DFT results

Crystal  Space group  System  Theory  Remark  Ionisation energy [eV]
1T-SnSSe  -  isolated sheet, N = 5 layers  PBE+D3(BJ)  doubtful  5.28
CdBe$_4$S$_3$Se$_2$  R3m  (11$\bar{2}$0) surface, film 7.2 angstroms in thickness  DFT (r2SCAN)  -  6.28